{"formula": "YCuTe2", "sg": "P2/m, monoclinic", "xc": "r2SCAN+D3(BJ)", "formation energy [eV per atom]": -1.06}
{"formula": "LaZr3", "sg": "P4/mmm", "xc": "r2SCAN+SOC", "formation energy [eV per atom]": 0.12}
{"formula": "MgLaNi2Zn2", "sg": "P-3m1, trigonal", "xc": "SevenNet-0 (machine-learned potential)", "bulk modulus [GPa]": 74}
{"formula": "La2ZrNbGe2", "sg": "Immm, orthorhombic", "xc": "DFT (PBEsol)", "volume [Å³ per atom]": 23.4}